Compound, Symmetry, System, Functional, Formation energy per atom [eV per atom]
ZnIn2SiP4, I-4, -, r2SCAN+rVV10, -0.4
V4Cr2Tc3, P-3m1, -, r²SCAN, -0.3
TaSb, Fm-3m, nonmagnetic calculation, r2SCAN+rVV10, 0.6
RaSr2(O2)3, C2/c, -, r²SCAN, -2.0
Ga7Ti8IrO28, P1, -, HSE, -2.5
Ni2CrCl6, C2/m, -, r2SCAN+U+rVV10, -1.1
BiHgO2I, P4mm, -, r2SCAN+D4, -0.8
Zn4Ga7O4N7HF, Pm, -, HSE06+D3, -1.1
ordered In0.5Al0.5Te, P63mc, -, r2SCAN+rVV10, -0.4
La2Pd2O5, P42/m, -, HSE, -2.3
KInO2, Pbca, -, r²SCAN, -1.7
Sc3InO6, R3, -, r²SCAN, -3.3
LiCd2Zn2AlS6, P1, -, r2SCAN+rVV10, -1.1
FeMoN2, P63mc, -, r²SCAN, -0.4
Pt8GaAs, P4/m, -, r2SCAN+rVV10, -0.1
Nb3Ni, Pm-3n, -, r²SCAN, -0.1
Ca7Zn16GeSb16, C2/m, -, HSEsol, -0.5
InRe3N6, P63/mcm, -, r²SCAN, -0.2
Ba2LaBiO6, P21/c, -, r²SCAN, -2.6
Al2HfO5, Cmcm, -, HSE, -3.2
Sc2Al2C3, R-3m, -, r²SCAN, -0.6
LiNiAl2, P4/mmm, -, r²SCAN, -0.4
SrSnAs, P4/nmm, -, GGA-PBEsol, -0.8
Ag2CdSiSe3S, Cm, -, HSE06+D3, -0.4